Simulation summary

## cubic perovskite KMnF₃ [Pm3̄m, cubic], (210) slab, half a layer of KF termination above MnF₂, from the bulk band edges
r2SCAN+U results
valence band maximum below the vacuum level: 4.64 eV

## YIn(BO3)2 [R-3], (0001) surface, ending in half a plane of In over BO3, from the bulk band edges
hybrid DFT (HSE06) results
valence band maximum below the vacuum level: 7.37 eV

## Cu1 S3 Ta1 [Pnma, orthorhombic], (001) slab, 2 S termination above Ta, from the bulk band edges
DFT (r2SCAN) results
valence band maximum below the vacuum level: 5.77 eV

## columbite CoNb₂O₆, (110) slab, O termination above O and CoNb, from the bulk band edges
hybrid DFT (HSE06) results
valence band maximum below the vacuum level: 7.01 eV